Simulation summary

Zr3P in P42/n, tetragonal
functional: DFT-r2SCAN
energy of formation: -0.94 eV per atom